Q: What does MACE-MPA-0 (machine-learned potential) give for cubic In$_{7}$Te [Fm-3m]?
A: The E$_{f}$ is -0.1 eV per atom.

Task: estimate the PET-OMat-S (machine-learned potential) result for U2Ir2Ga [P4/mbm].
Answer: E$_{f}$ -0.5 eV per atom

Task: estimate the DFT-LDA result for a nanosheet of SnGeBi$_{4}$Se$_{8}$.
Answer: E$_{f}$ -0.3 eV per atom

Q: What does TPSS give for cubic Ca$_{8}$Ir [Fm-3m] (remark: doubtful: it includes the strain energy of another functional's geometry)?
A: The E$_{f}$ is -0.1 eV per atom.